Computed values

At the revPBE level, a 2D sheet of NiSBr (uniaxial strain of +3% parallel to the shortest primitive vector) shows a work function of 5.38 eV.
At the GGA-PBEsol level, a 2D sheet of MoTaO$_{4}$ (in-plane ε$_{xx}$ = ε$_{yy}$ = +0.75%) shows a work function of 7.28 eV.
According to HSE03, an ultrathin sheet of Re₂S₃Se (remark: doubtful: this k-mesh is coarse for a metal) has a work function of 4.81 eV.
At the GGA-PBEsol level, a 2D sheet of copper(II) oxide shows a work function of 4.97 eV.
At the GGA-PBE level, a 2D sheet of MoZrHfSe$_{6}$ shows a work function of 5.29 eV.
According to GGA-PBEsol, a sheet of Re2SSe3 (on the lattice of W2SSe3) (remark: doubtful) has a work function of 4.33 eV.
According to GGA-PBE, a 2D sheet of ruthenium tribromide has a work function of 5.45 eV.
According to GGA-PBEsol, a sheet of MoReSe4 has a work function of 4.34 eV.
According to LDA+SOC, a 2D sheet of SnTiSe$_{4}$ has a work function of 5.95 eV.
At the PW91 level, a 2D sheet of WNbS$_{2}$Se$_{2}$ shows a work function of 5.69 eV.
At the GGA-PBEsol level, a 2D sheet of WVTe$_{4}$ shows a work function of 4.90 eV.
According to GGA-PBEsol, a 2D sheet of ordered FeS$_{0.5}$Se$_{0.5}$ (remark: doubtful: the k-mesh, or the interpolation on it, may be too coarse) has a work function of 4.50 eV.